r2SCANh gives Mo1 Si6 W2 in No. 21 a computed electronic band gap of 0.42 eV.
DFT (PBE) gives fcc In an elastic stiffness coefficient c44 of 8.21 GPa.
MACE-MPA-0 (machine-learned potential) predicts that Mg4SnSiO8 in P3m1 (+0.5% uniaxial strain along [0001]) has an E_strain of 0.222 meV atom⁻¹ and a uniaxial stress (tension positive) of 1.217 GPa.
DFT (LDA) predicts that Hf1 Mo1 N2 in No. 187 has a D(E) averaged from about 0.2 eV below to about 0.2 eV above E_F of 0.426 states/eV per atom and a Fermi velocity averaged over the Fermi surface of 4.750 10⁵ m/s.